## Ga₃AlN₃Sb [R3m]
r2SCAN results
remark: doubtful
D(E) averaged from about 0.2 eV below to about 0.2 eV above EF: 0.164 states/eV per atom